At the ωB97M-V//r2SCAN+rVV10 level, the reaction O-[C8H11O2Si]* + HfCp(NMe2)3 → O-Hf(C5H5)(NMe2)2* + [C8H11O2Si]NMe2 (HfCp(NMe2)3 = (cyclopentadienyl)tris(dimethylamido)hafnium) at a full inhibitor layer of trimethoxy(phenyl)silane (bound by SiPh(OMe)3 + H* → SiC8H11O2* + CH4O; 2.1 per nm²) on amorphous SiO₂ surface with an OH density of 4.1 nm⁻² (slab cell with a surface area of 1.45 nm²) (remark: not checked against measurements; one patch of a glass that a learned potential made; the slab has a lower form) shows a transition-state energy relative to the separated reactants of 1.34 eV, an E_a from the adsorbed state of 2.21 eV, a reaction energy from the separated reactants to the adsorbed products of 0.22 eV and an overall energy change of reaction from isolated reactants to isolated products of -0.24 eV.
At the r2SCAN+rVV10 level, the reaction [C6H5N]H* + AlEt3 → [C6H5N]AlEt2* + C2H6 (AlEt3 = triethylaluminium) at a full inhibitor layer of aniline (bound by aniline → C6H6N* + ½ H2; 1.9 per nm²) on bare Ru(0001) (1.57 nm² cell) (remark: not checked against measurements; a higher saddle may lie on the way) shows a transition-state energy relative to the separated reactants of -0.72 eV and an E_a from the adsorbed state of 1.16 eV.
According to PBE0-D3(BJ) on r2SCAN+rVV10 geometries, the reaction Si-CH3 + HBr → Si-Br + CH4 of one molecule with one Si-CH3 bond in amorphous Si₃₆N₂₂C₂₈H₅₄ (SiCN:H, [H] = 39 at.%) (one site picked for a low-lying TS, d(Si–C) = 1.88 Å, attacked Si bound to 1 N + 3 C, leaving C to 3 H + 1 Si, ∠Si–C–X = 106°, 112°, 116°) (remark: barely checked against measurements; the glass is a bond-switching model; probably about 0.2 eV too low, to judge by coupled cluster on molecules) has a transition state energy E_TS (referenced to the free gas and pristine glass) of 0.61 eV and an activation energy E_a from the lowest-energy pre-reaction state at the bond of 0.62 eV.
At the r2SCAN on r2SCAN+rVV10 geometries level, the reaction Si-CH3 + HCl → Si-Cl + CH4 of one molecule with one Si-CH3 bond in carbon-doped oxide (SiCOH) with one CH3 per Si (amorphous Si₂₂C₂₂O₃₃H₆₆ model) (at a typical Si–C linkage of 1.84 Å, target Si bonded to 3 O and 1 C, leaving C to 3 H and 1 Si, with Si–C–X angles of 110°, 111° and 112°) (remark: barely checked against measurements; the glass is a bond-switching model; probably about 0.2 eV too low, to judge by coupled cluster on molecules) shows a transition state energy E_TS (referenced to the free gas and pristine glass) of 1.88 eV and an activation energy E_a from the lowest-energy pre-reaction state at the bond of 2.08 eV.
At the ωB97M-V//r2SCAN+rVV10 level, the reaction O-H* + AlMe2(OiPr) → O-AlMe2* + iPrOH (AlMe2(OiPr) = isopropoxodimethylaluminium) at a full inhibitor layer of aniline (bound by aniline + OH* → C6H6N* + H2O; 4.5 per nm²) on amorphous Al₂O₃ surface with an OH density of 7.2 nm⁻² (slab cell with a surface area of 1.11 nm²) (remark: not checked against measurements; a higher saddle may lie on the way; one patch of a glass that a learned potential made; the slab has a lower form) shows a transition-state energy relative to the separated reactants of 1.85 eV, an E_a from the adsorbed state of 2.46 eV and a change in transition-state energy on inhibition, inhibited minus uninhibited, most favourable site on each surface of 4.18 eV.
At the PBE0-D3(BJ) on r2SCAN+rVV10 geometries level, the reaction Si-CH3 + H2 → Si-H + CH4 of one molecule with one Si-CH3 bond in porous organosilicate glass (SiCOH) with two methyl groups to three Si (modelled as Si27C18O45H54) (at one 1.84 Å bond picked as typical, with the attacked Si bonded to 3 O and 1 C, and the leaving C to 3 H and 1 Si at angles of 111°, 111° and 111° to the bond) (remark: barely checked against measurements; the glass is a bond-switching model; other bonds change too; probably about 0.2 eV too low, to judge by coupled cluster on molecules) shows a transition state energy E_TS (referenced to the free gas and pristine glass) of 3.03 eV and an activation energy E_a from the lowest-energy pre-reaction state at the bond of 3.13 eV.
At the PBE0-D3(BJ) on r2SCAN+rVV10 geometries level, the reaction Si-Si + H2O → Si-OH + H-Si of one molecule with one Si-Si bond in a-Si:H with C_H = 10 at.% (simulation cell: H₁₂Si₁₀₈) (on average for 3 bonds taken as representative) (remark: barely checked against measurements; a learned potential made the glass; some cells of the glass have a lower form; probably about 0.2 eV too low, to judge by coupled cluster on molecules; many such bonds gave no path; at some sites a higher saddle may lie on the way) shows a transition state energy E_TS (referenced to the free gas and pristine glass) of 2.23 eV.
According to rev-vdW-DF2//r2SCAN+rVV10, the reaction Si-H* + Ru(EtCp)(dmpd) → Si-Ru(dmpd)* + EtCpH (with further changes of bonds; Ru(EtCp)(dmpd) = (2,4-dimethylpentadienyl)(ethylcyclopentadienyl)ruthenium) on H-terminated Si(100)-(2×1), one H per surface dimer atom (slab cell with a surface area of 1.18 nm²) (remark: r2SCAN+rVV10 missed its lab check on barriers; a lower path may exist; the saddle covers only part of the step) has a transition-state energy relative to the separated reactants of 0.96 eV.